formula & symmetry & system & theory & remark & result \\
\hline
clean Cu(111) surface & - & reaction [C4H9S]* + Hf(MeCp)2Me(OMe) → Me* + [C4H9S]Hf(MeCp)2(OMe) (Hf(MeCp)2Me(OMe) = methoxo(methyl)bis(methylcyclopentadienyl)hafnium) at a full inhibitor layer of butanethiol (bound by BuSH → C4H9S* + ½ H2; 6.1 per nm²), less one molecule per cell,, lateral cell area 1.48 nm², under 10 Pa of gas & transition-state theory on rev-vdW-DF2//r2SCAN+rVV10 & not checked against measurements; from a constrained structure, not a true saddle; the final products' energy is unknown; with estimated vibrations & lg(r$_{net}$ / s⁻¹) per site, competing pathways excluded, T = 150 °C -49.1; lg(r$_{net}$ / s⁻¹) per site, competing pathways excluded, T = 250 °C -40.4; lg(r$_{net}$ / s⁻¹) per site, competing pathways excluded, T = 350 °C -34.4 \\
gaseous FeI3 & - & name: iron triiodide & CCSD(T)//ωB97X-D3(BJ) & not checked against measurements; probably a little low, as the bonds to iodine come out too short & vertical electron affinity EA_v 3.83 eV; vertical detachment energy of the anion 4.17 eV \\
CoCp2 adsorbed on bare monoclinic ZrO2(-111) & - & coverage 0.75 per nm², intact & RPBE-D3//r2SCAN+rVV10 & not checked against measurements & adsorption energy E$_{ads}$ (negative = exothermic) -0.88 eV \\
pair of neutral O and Zr atoms in vacuum & - & screened-to-unscreened ratio of the internuclear potential, for the lowest state found & scalar-relativistic r2SCAN & not checked against measurements & screening function at r = 0.45 Å 0.0876; screening function at r = 0.5 Å 0.0725; screening function at r = 0.6 Å 0.0499; screening function at r = 0.7 Å 0.0331 \\
Sc at the (10$\bar{1}$2)[1$\bar{2}$10] symmetric tilt grain boundary of hcp Ru & - & one segregated atom for every 0.69 nm² of boundary & RPBE & the same calculation in r2SCAN missed its lab check & lowest segregation energy, referenced to a substitutional site in bulk Ru (negative values favour segregation) -0.82 eV \\
pristine (001) facet of C54-type TiSi$_{2}$ & - & C atom (bonded to 3 H and Si; one of 3 alike) of intact adsorbed SiMe3Cl, coverage 0.64 × 10¹⁴ cm⁻² & r2SCAN+rVV10 & the thin slab distorts; the surface is metastable, as it has a lower form; at best metastable, as a reacted form is lower & bond length d(C-H) 1.09 angstrom; bond length d(C-Si) 1.86 angstrom; height h above the top non-H atom of the adsorbate-free slab 5.4 angstrom \\
SiC & F$\bar{4}$3m, No. 216 & [100] tensile deformation with full transverse and shear relaxation & r2SCAN & - & minimum phonon frequency over q-points commensurate with a small supercell at a tensile strain of 30% (excluding acoustic modes at Γ, imaginary given as negative) 5.38 THz \\
the gas-phase dissociation Pt(CO)2(NH3) → Pt(CO)2 + NH3 & - & - & ωB97M-V//ωB97X-D3(BJ) & not checked against measurements & dissociation energy at 0 K 0.45 eV \\
H-terminated Ge(110) & - & reaction H(g) + H* → H2(g) (abstraction by a radical) at a surface Ge atom, lateral cell area of 1.36 nm² & HSE06-D3(BJ)//r2SCAN+rVV10 & not checked against measurements & energy of reaction between isolated reactants and isolated products -1.38 eV; reaction energy from separated reactants to adsorbed products, before desorption -1.44 eV; desorption energy of the gaseous product 0.06 eV \\
gas-phase reaction [LaMe3]2 → 2 LaMe3 & - & - & a collision-limit estimate on r2SCAN-D4//PBE0-D3(BJ) & not checked against measurements & maximum possible log10 k∞ at 200 °C, k∞ in s⁻¹ -5.4; maximum possible log10 k∞ at 300 °C, k∞ in s⁻¹ -1.2; maximum possible log10 k∞ at 400 °C, k∞ in s⁻¹ 1.7 \\
clean Mo(110) surface & - & bis(tert-butylimido)bis(dimethylamido)molybdenum adsorbed on a full inhibitor layer of pyridine (bound by pyridine → C5H4N* + ½ H2; 4.6 per nm²), less one molecule per cell,, lateral cell area 1.54 nm², under 10 Pa of gas & transition-state theory on optB88-vdW//r2SCAN+rVV10 & not checked against measurements; its electronic state is in doubt; with estimated vibrations & log10 of the equilibrium fractional coverage by the intact molecule at 250 °C, ignoring reactions -5.6 \\
an O vacancy near the interface of monoclinic HfO2(001) on amorphous SiO2 & - & 6.0 Å into the amorphous SiO2 from interface 1, total charge 0, reaction: Si-Si + a free H atom → Si• + H-Si, or a bridge of H & HISS & one path at one site in one model; not checked against measurements & energy of the initial state relative to the neutral site alone and a free H atom 0.04 eV; energy of the transition state relative to the neutral site alone and a free H atom 0.12 eV; energy of the final state relative to the neutral site alone and a free H atom -0.54 eV \\
gaseous SbCl2(NHMe)⁻ & - & doublet, anion of: dichloro(methylamido)antimony & ωB97X-D3(BJ) & - & zero-point vibrational energy 1.518 eV \\
C-type Y$_{2}$O$_{3}$ & - & N incorporated on the O sublattice (N$_{\mathrm{O}}$), charge +3, spin 1, about C1 symmetry, nucleus: Y with 5 O at 2.15 to 2.30 Å and 1 N at 2.72 Å, 2.72 Å from the atom with the most spin & PBEsol on HSE06 geometries & this charge is never the stable one; the isotropic part lacks core polarization & ⁸⁹Y Fermi contact coupling a$_{iso}$ -1.70 MHz; anisotropic ⁸⁹Y hyperfine parameter b (A∥ = a + 2b) -1.05 MHz \\
gas-phase dissociative electron attachment e⁻ + GeCl2(OMe) → GeCl(OMe) + Cl⁻ & - & - & B2GP-PLYP-D3(BJ)//ωB97X-D3(BJ) & not checked against measurements & thermodynamic threshold (T = 0 K) -1.71 eV \\
AlHMe2 adsorbed on fluorinated monoclinic HfO2(-111), with 18.3 F per nm² & - & molecular adsorbate, areal density 0.76 nm⁻² & HSE06-D3//r2SCAN+rVV10 & not checked against measurements; counts from the monomer, though the vapour can be largely dimers; the surface is metastable, as it has a lower form; at best metastable, as a reacted form is lower in r2SCAN+rVV10; a bond of the surface opens & adsorption energy E$_{ads}$ (negative = exothermic) -1.88 eV \\
hydrogen interstitial (H_i) in the vicinity of the Al$_{2}$O$_{3}$–4H-SiC(0001) interface & - & 3.7 Å into the amorphous Al2O3 from interface 1, the Si face, (0001), of 4H-SiC against Al2O3, bonded to 1 O at charge +1, bonded to 2 Al at charge -1 & HSE06 & one site in one model; its depth differs with its charge; this method missed its lab check & defect effective U parameter centered on charge state 0 -3.61 eV \\
initially bare NiO(100), after replacing 2.9 O per nm² by 2 Cl each & - & A = 1.38 nm² per surface cell & HSE06//r2SCAN+rVV10 & a rebuilt layer, which a real surface needn't reach & surface-modification-induced change in vacuum level relative to the electrostatic potential at the slab center 1.72 eV \\
aqueous cleavage of the Ge-N bond of Ge(OH)3-NHGeH3 (a cluster model of germanium oxynitride) by HCl & - & associative reaction path, 1 M etchant as a preformed complex, 3 added explicit waters & ωB97M-V/C-PCM//B3LYP-D4 & this method missed its lab check & largest free energy barrier at 25 °C measured from the reactants or any preceding minimum 43.0 kJ/mol; log₁₀(k$_{TST}$/s⁻¹) per bond (25 °C, [preassociated etchant] = 1 M) 5.3 \\
fcc Ir(111) dosed at random with F to 7.8 atoms/nm² and then annealed & - & averaged over 2 configurations, surface cell area 102 Å² & r2SCAN & - & mean interatomic distance of bonded Ir–F pairs linking added atoms and substrate 2.00 angstrom \\
bare TiN(100) & - & C atom (in C3H7Cl2Si; bonded to 2 H, C and Si) of reacted Si(nPr)Cl3 (split into C3H7Cl2Si (on Ti) and Cl (on Ti)), coverage 0.86 per nm² & RPBE ΔSCF on r2SCAN+rVV10 geometries & not checked against measurements; other products may be lower; the hole is probably overscreened in this small cell; a charge-transfer final state, so the main line may lie higher & core-level C 1s binding-energy shift (relative to C bonded to 2 H, C and Si in gaseous Si(nPr)Cl3, after adding the adsorbate-free surface's work function) -3.39 eV \\
amorphous indium-zinc oxide (1:2 In:Zn) & - & O atom (of those within 4 Å) whose 1s level changes most at interstitial H (charge -1) & LAK ΔSCF on r2SCAN geometries & not checked against measurements; a learned potential made the glass; some sites may ionize in a larger cell; some sites aren't minima in HSE06; some sites include a lasting rearrangement of the glass; most sites probably have a lower form & 1-sigma scatter of the oxygen 1s core-electron binding energy shift (ΔCEBE) across 8 sites 0.30 eV \\
amorphous Si$_{3}$N$_{4}$ with surface densities of 4.3 NH$_{2}$ and 4.3 NH per nm² & - & reaction [C5H9O2]* + Mo(CO)6 → [C5H9O2]Mo(CO)5* + CO at a full inhibitor layer of pivalic acid (bound by tBuCOOH + NH2* → C5H9O2* + NH3; 3.4 per nm²), slab cell with a surface area of 1.16 nm² & r2SCAN+rVV10 & not checked against measurements; from a constrained structure, not a true saddle; its edge-sharing tetrahedra may be unusually reactive; one patch of a glass that a learned potential made; the slab has a lower form & transition-state energy referenced to the reactants at infinite separation 1.35 eV; activation energy E$_{a}$ referenced to the adsorbed state 1.71 eV \\
hexagonal GaN & - & Mn incorporated on the Ga sublattice (Mn$_{\mathrm{Ga}}$), charge 0, spin 2, about C3v symmetry, nucleus: Mn with 4 N at 1.91 to 2.01 Å, part of the defect and with the most spin & DD-PBE0 on HSE06 geometries & not checked against measurements & manganese-55 quadrupolar coupling constant 106 MHz \\